Simulation summary

Q: What does HSE06 hybrid DFT give for HfSnO₄ [P4̄m2]?
A: The calculated smallest direct gap is 3.343 eV.

Task: estimate the MACE-MPA-0 (machine-learned potential) result for MgHfFe₂Pt₂ [Imm2].
Answer: lowest optical phonon at the zone centre (negative if imaginary) 42.17 cm⁻¹

Q: What does DFT (PBE) give for a two-dimensional structure of MoSSe (-2% in-plane biaxial strain) (remark: doubtful)?
A: The ionization energy is 5.1 eV.

Task: estimate the r2SCAN meta-GGA result for SrNiSe₂O₆ [C2/c].
Answer: largest spin moment on one atom 1.650 μB